First-principles data

According to DFT (PBEsol), the (010) face of HfTa₂Sb [Cmcm, orthorhombic] has a surface energy γ of 1.26 J m-2. At the r2SCAN meta-GGA level, the (110) face of SiB₄Se₄ [I4̄, tetragonal] shows a surface energy γ of 0.61 J m-2. At the HSE06 hybrid DFT level, Cs₂MgCd₂Te₄ [Pnma, orthorhombic] shows a calculated electronic band gap of 2.70 eV. At the optB86b-vdW level, TlF [Fm-3m] shows a ΔH_f of -1.75 eV atom⁻¹. Measurements on TlF (Fm-3m) find a formation enthalpy of -326 kJ/mol (NaCl type).